Calculated properties

| crystal | space group | method | Hill-averaged shear modulus GH [GPa] | E_VRH [GPa] | single-crystal elastic constant C11 [GPa] | single-crystal elastic constant C12 [GPa] | single-crystal elastic constant C13 [GPa] | single-crystal elastic constant C33 [GPa] |
|---|---|---|---|---|---|---|---|---|
| Co5Pd4 | I4/mmm | PET-OMat-S (machine-learned potential) | 75.60 | 194.9 | 277.7 | 70.81 | 117.4 | 218.8 |